hexagonal CdSiTe<sub>2</sub> (P-6m2, #187), at the lattice parameters of CdSiSe<sub>2</sub>
functional: LDA
remark: doubtful
density of electronic states g(E) within roughly 0.2 eV on either side of the Fermi level: 0.145 states/eV per atom

cubic Al<sub>2</sub>PtTi (Fm-3m, #225), external pressure of 4.5 GPa
functional: GGA-PBEsol
atomic volume: 14.4 Å³ per atom

orthorhombic NbTaCs<sub>2</sub>O<sub>6</sub> (Pmm2, #25)
functional: GGA-PBEsol
atomic volume: 17.7 Å³ per atom

monoclinic NiPtTi<sub>2</sub>Si<sub>4</sub> (Pm, #6), -0.8% (001) biaxial strain
functional: GGA-PBE
density of electronic states g(E) within roughly 0.2 eV on either side of the Fermi level: 0.385 states/eV per atom
energy relative to the unstrained structure: 1.349 meV atom⁻¹
mean biaxial stress (tension positive): -1.483 GPa

tetragonal AlScN<sub>2</sub> (P4/mmm, #123)
functional: GGA-PBEsol
atomic volume: 10.0 Å³ per atom

rhombohedral V<sub>2</sub>O<sub>3</sub> (R-3m, #166)
functional: GGA-PBE
density of electronic states g(E) within roughly 0.2 eV on either side of the Fermi level: 0.418 states/eV per atom

AlGaIn2Se6 (P-6m2, No. 187)
functional: SevenNet-l3i5 (machine-learned potential)
C44: 22.79 GPa
Hill-averaged Poisson ratio: 0.365
isotropic aggregate V<sub>P</sub>: 3.733 km s⁻¹
v<sub>t</sub> (polycrystal): 1.723 km s⁻¹
Debye temperature derived from elastic moduli: 196.1 K

fcc Ag
functional: LDA
bulk elastic modulus: 139 GPa
observed: bulk modulus 101 GPa

trigonal CdSiMoO<sub>6</sub> (P312, #149)
functional: PET-OMat-S+D3(BJ) (machine-learned potential)
bulk elastic modulus: 136 GPa

hexagonal SnAg<sub>2</sub>Au (P-6m2, #187)
functional: GGA-PBEsol
atomic volume: 18.8 Å³ per atom

monoclinic Li<sub>2</sub>GeS<sub>3</sub> (Cc, #9)
functional: GGA-PBE
calculated E<sub>gap</sub>: 2.39 eV

cubic Sn<sub>3</sub>N<sub>4</sub> (I-43d, #220)
functional: rVV10
remark: doubtful: the gap is so narrow that the bands may be inverted
average electron effective mass: 0.09 m_e

hexagonal ScInSe<sub>3</sub> (P6<sub>3</sub>/mmc, #194)
functional: r²SCAN+rVV10
harmonic average of the effective mass of holes over crystal directions: 0.149 m_e

monoclinic Sc<sub>2</sub>GeSiO<sub>7</sub> (Cm, #8)
functional: MACE-MPA-0 (machine-learned potential)
bulk elastic modulus: 148 GPa

hexagonal SiGe (P-6m2, #187), -1% (10-10) biaxial strain
functional: HSE
calculated E<sub>gap</sub>: 0.90 eV
observed: Si0.5Ge0.5 (alloy, amorphous): optical gap 1.43 eV (film, hydrogenated a-Si,Ge:H, about 50 at.% Ge, magnetron sputtered, Tauc plot)

In<sub>2</sub>SeS, 2D form, strained +1% along both in-plane axes
functional: GGA-PBE
remark: doubtful
electron affinity (EA): 4.58 eV

wurtzite BeTe (P6<sub>3</sub>mc, #186)
functional: RPBE
calculated minimum direct band gap: 2.718 eV
observed: BeTe (F-43m): smallest direct gap 4.2 eV

monoclinic NbVO<sub>4</sub> (P2<sub>1</sub>, #4)
functional: HSE
remark: doubtful: the step to a band edge, which was taken from another method's bands, may not hold here
calculated E<sub>gap</sub>: 1.76 eV

bcc Sn
functional: LDA
density of electronic states g(E) within roughly 0.4 eV on either side of the Fermi level: 0.559 states/eV per atom

orthorhombic ZrCoN<sub>2</sub>Cl (F222, #22), +1.2% (001) biaxial strain
functional: MACE-MPA-0 (machine-learned potential)
remark: doubtful
energy relative to the unstrained structure: 1.292 meV atom⁻¹
mean biaxial stress (tension positive): 1.080 GPa

tetragonal Mn<sub>2</sub>YGe<sub>2</sub>C (P4/mmm, #123), FM ordering
functional: GGA-PBE
atomic volume: 14.0 Å³ per atom

orthorhombic RbOH (Cmcm, #63)
functional: GGA-PBE
calculated minimum direct band gap: 2.907 eV

TiGe3O8 (C2/m)
functional: HSE
calculated minimum direct band gap: 3.654 eV

tetragonal MnCu<sub>3</sub>Sb<sub>2</sub> (P4mm, #99)
functional: r²SCAN
remark: doubtful: it includes the strain energy of another functional's geometry
ΔE<sub>f</sub>: -0.02 eV per atom